First-principles data

When Rh(C2H4)2(2,4-pentanedionate) adsorbed on Rh(211) with a precoverage of 7.9 O per nm² (1.78 nm² cell, acac: acetylacetonate) is calculated with RPBE//rev-vdW-DF2 (remark: the same calculation in rev-vdW-DF2 missed its lab check on clean surfaces; the surface itself rearranges; it binds differently on the clean surface), the adsorption energy penalty vs. the clean surface (positive = weaker binding) is 0.37 eV.
When SiH(CH3)3(ads) on Br-precovered Mo(110) with an Br areal density of 5.3 × 10^14 cm⁻² (slab area 1.12 × 10⁻¹⁴ cm² per cell) is calculated with r2SCAN+rVV10//rev-vdW-DF2 (remark: the same calculation in rev-vdW-DF2 missed its lab check on clean surfaces; the layer rearranges into a higher form than its reference, and a lower one may exist; an adsorbed state may be short-lived; it may split as it lands; it binds differently on the clean surface), the adsorption energy penalty vs. the clean surface (positive = weaker binding) is 0.03 eV.
We ran optB88-vdW//rev-vdW-DF2 on CO2 adsorbed on Ir(211) precovered with 5.5 O per nm² (1.09 nm² cell) (remark: the same calculation in rev-vdW-DF2 missed its lab check on clean surfaces; it binds differently on the clean surface) and found that its adsorption energy penalty vs. the clean surface (positive = weaker binding) is 0.28 eV.
When HCO on EtCp-precovered Ru(10-15) (1.8 EtCp/nm²) (slab area 1.69 × 10⁻¹⁴ cm² per cell) is calculated with r2SCAN+rVV10//rev-vdW-DF2 (remark: the same calculation in rev-vdW-DF2 missed its lab check on clean surfaces; the clean surface's cell may differ in width), the adsorption energy penalty vs. the clean surface (positive = weaker binding) is 0.23 eV.
We ran r2SCAN+rVV10//rev-vdW-DF2 on SiH3SiH2SiH2 adsorbate on the Si-terminated (011) surface of IrSi (axis setting b < a < c) precovered with 8.9 Cl atoms per nm² (slab area 1.57 × 10⁻¹⁴ cm² per cell) (remark: the same calculation in rev-vdW-DF2 missed its lab check on clean surfaces; an adsorbate has partly split; an adsorbed state may be short-lived) and found that its adsorption energy penalty vs. the clean surface (positive = weaker binding) is 1.37 eV.
When Ru(EtCp)2 adsorbed on Al-terminated RuAl(100) precovered with 6.2 CH3 per nm² (slab area 1.61 × 10⁻¹⁴ cm² per cell) is calculated with optB88-vdW//rev-vdW-DF2 (remark: the same calculation in rev-vdW-DF2 missed its lab check on clean surfaces; it binds differently on the clean surface), the adsorption energy penalty vs. the clean surface (positive = weaker binding) is -0.13 eV.
When atomic Cl adsorbed on Si-terminated CoSi2(111) precovered with 3.4 (EtCp) per nm² (slab area 1.49 × 10⁻¹⁴ cm² per cell) is calculated with rev-vdW-DF2 (remark: this method missed its lab check on clean surfaces; the layer rearranges into a lower form than its reference; the clean surface's cell may differ in width), the adsorption energy penalty vs. the clean surface (positive = weaker binding) is 0.29 eV.
When Si2Cl6 adsorbed on Si-terminated C54-TiSi2(111) precovered with 3.3 (Cp) per nm² (1.82 nm² cell) is calculated with optB88-vdW//rev-vdW-DF2 (remark: the same calculation in rev-vdW-DF2 missed its lab check on clean surfaces; the clean surface's cell may differ in width), the adsorption energy penalty vs. the clean surface (positive = weaker binding) is -0.16 eV.
We ran optB88-vdW//rev-vdW-DF2 on AlI3_ad on the NiAl(110) facet terminated by both Al and Ni and already bearing Cl adatoms at an areal density of 7.5 nm⁻² (slab area 0.94 × 10⁻¹⁴ cm² per cell) (remark: the same calculation in rev-vdW-DF2 missed its lab check on clean surfaces; it may split as it lands; it binds differently on the clean surface) and found that its adsorption energy penalty vs. the clean surface (positive = weaker binding) is 0.75 eV.
We ran r2SCAN+rVV10//rev-vdW-DF2 on adsorbed Si3H8 on Me-amd-precovered (1.9 nm⁻²) Ni/Si-terminated NiSi(111) (1.54 nm² cell, Me-amd: N,N'-dimethylacetamidinate) (remark: the same calculation in rev-vdW-DF2 missed its lab check on clean surfaces; the layer rearranges into a higher form than its reference, and a lower one may exist; an adsorbed state may be short-lived; it may split as it lands; the search may have missed a lower arrangement of the layer; the clean surface's cell may differ in width) and found that its adsorption energy penalty vs. the clean surface (positive = weaker binding) is 0.29 eV.
When NbF5 on NbSi2(10-12) with Si termination and an Cl precoverage of 7.8 per nm² (slab area 1.53 × 10⁻¹⁴ cm² per cell) is calculated with RPBE//rev-vdW-DF2 (remark: the same calculation in rev-vdW-DF2 missed its lab check on clean surfaces; the surface itself rearranges; the layer rearranges into a lower form than its reference; a ligand has nearly left the adsorbed molecule; the layer has a lower arrangement that the search missed; it binds differently on the clean surface), the adsorption energy penalty vs. the clean surface (positive = weaker binding) is -0.41 eV.
When the SiH2I2 adsorbate on the silicon-terminated (110) face of Mo3Si already covered by 8.9 additional silicon atoms per square nanometer (slab area 1.35 × 10⁻¹⁴ cm² per cell) is calculated with optB88-vdW//rev-vdW-DF2 (remark: the same calculation in rev-vdW-DF2 missed its lab check on clean surfaces; an adsorbed state may be short-lived; it may split as it lands; it binds differently on the clean surface), the adsorption energy penalty vs. the clean surface (positive = weaker binding) is 0.99 eV.